DFT results

- hexacoordinate site on the (01-12) face of GaF3, top Ga atom (originally bonded to 6 F) carrying 2 NMe2 (the surface has 2 F fewer), 2.01 nm² supercell: r2SCAN+rVV10 (remark: a state may be metastable) q_Bader(Ga) 1.98 e, total ligand charge by Bader partitioning -0.75 e, Δz(Ga), outward positive 0.13 Å, minimum bond length of the Ga atom to the surface 1.92 Å, no. of Ga-surface bonds left 4
- GaN(0001) with three Cl for every four top Ga atoms, top Ga atom (originally bonded to 3 N and 2 Cl) carrying 1 I (the surface has 1 Cl fewer), 1.05 nm² supercell: r2SCAN+rVV10 (remark: the polar slab has an unscreened field) q_Bader(Ga) 1.56 e, Δz(Ga), outward positive -0.04 Å, minimum bond length of the Ga atom to the surface 1.94 Å, no. of Ga-surface bonds left 3